1. Sc₅Ge₃ [P6₃/mcm]: HSEsol average DOS within approximately ±0.4 eV of the Fermi level 0.414 states/eV per atom
2. KAg₂AlF₆ [R-3], point defect Hg_Al, substitution level 1/4: LDA net magnetic moment of the simulation cell (spin only) 1 μB, highest spin moment of any atom 0.152 μB
3. PrAsTe [Pnma]: PET-OMat-S (machine-learned potential) ΔEf -1.24 eV per atom
4. Ba₄BiSe₂ [I4₁/amd], point defect I_Se, substitution level 1/8: HSE06 ΔE_sub 1.47 eV